At the r2SCAN meta-GGA level, a Pd substitutional on Pt in NiPtSr6 in No. 163 (substituted fraction x = 1/4) shows an electronic DOS in a window of about ±0.4 eV centered on the Fermi energy of 0.644 states/eV per atom.